DFT results

Compound & Space group & Case & Functional & Result \\
\hline
Pb2Ti3O8 & C2/m & interstitial H & HSE06 hybrid DFT & transition level above valence band (+1/0) 2.47 eV; transition level below conduction band (+1/0) 0.34 eV; transition level above valence band (0/-1) 2.66 eV; transition level below conduction band (0/-1) 0.16 eV \\
BaIrSbO6 & P312 & (0001) surface, ending in half a plane of Ba over 3 O & r2SCAN meta-GGA & surface energy 0.80 J/m² \\
Ca2Pt2ZnAl & Ibam & (110) surface, ending in half a plane of Pt over Ca & r2SCAN meta-GGA & work function 3.26 eV \\
Y$_{2}$Mo$_{2}$C$_{3}$ & C2/m, #12 & (100) slab, C termination above Y & r2SCAN meta-GGA & work function 4.94 eV \\
Ti$_{2}$WO$_{6}$ & C2/m, #12 & neutral V$_\text{Ti}$, Ti-rich growth conditions & r2SCAN+U & change of net moment -4 μB \\
La$_{2}$Zr$_{2}$O$_{7}$ & Cmc2$_{1}$, #36 & (010) slab, LaO termination above O, from the bulk band edges & HSE06 hybrid DFT & ionization potential 7.24 eV \\
Si & - & B$_\text{Si}$–Cu$_\text{i}$ center & HSE06 hybrid DFT & binding energy (positive if they attract) (Fermi level at the valence band's top) 0.51 eV; binding energy (positive if they attract) (Fermi level at mid-gap) 0.51 eV; binding energy (positive if they attract) (Fermi level at the conduction band's bottom) 0.39 eV; binding energy (positive if they attract) (between neutral defects) 1.54 eV \\
SnBrCl & Pnma, #62 & (101) slab, 2 Br termination above Sn & r2SCAN+rVV10 & filled surface states above valence top 0.11 eV; tensile surface stress averaged over directions -0.1 N/m \\